Compound, Symmetry, Case, Method, Remark, Result
FeInMo, I4mm, -, PET-OMat-S (machine-learned potential), -, energy of formation 0.20 eV per atom
Mg₃SeTe₂, Imm2, -, TPSS, -, mean electron mass 0.19 electron masses
GeN₂Zn, R3m, -, PBE+D3, -, lowest optical phonon at the zone centre (negative if imaginary) 120.6 cm⁻¹
Hg4Zn2Se3Te3, Pm, -, DFT (PBE), -, energy of formation -0.30 eV per atom
Re₃Se₅Te₃W, P3m1, -, r2SCAN meta-GGA, doubtful: it includes the strain energy of another functional's geometry, energy of formation -0.08 eV per atom
Pb₄SSeTe₂, R3m, "+3% biaxial strain in the (0001) plane, other dimensions held", rVV10, -, mean electron mass 0.13 electron masses
In3GaSe3S, P3m1, -1.5% biaxial strain in the (0001) plane, DFT-LDA, -, mean electron mass 0.09 electron masses
Cu5AuSn2, Amm2, -, DFT (PBEsol), -, energy of formation -0.03 eV per atom